compound	space group	functional	remark	ΔH_f [eV per atom]
Mg2ScY3	P4/mmm	r²SCAN	-	-0.06
Au4La2LiMgZn4	C2/m	GGA-PBEsol	-	-0.55
GeNb2O6	Cc	SevenNet-0 (machine-learned potential)	-	-2.30
Cu2ScY	P4/mmm	vdW-DF-cx	doubtful: it includes the strain energy of another functional's geometry	-0.25